Compound; Method; Remark; Nickel-carbon distance in the activated complex (bond being broken) [Å]; r(C···H) of the newly forming bond in the transition structure [Å]; ν_imag of the transition state (magnitude, slab frozen) [cm^-1]; net charge on the adsorbate at the saddle point (Bader partitioning) [e]; Zero-point vibrational energy correction to the forward reaction barrier [eV]
surface reaction Ni(CH2CHCH2)2_ads + H_ads → Ni(CH2CHCH2)_ads + CH3CHCH2_ads on Al-terminated Ni2Al3(10-11); rev-vdW-DF2; "a lower path, on which other bonds change too, may exist; an earlier saddle may be higher"; 2.51; 1.50; 855; -2.75; -0.02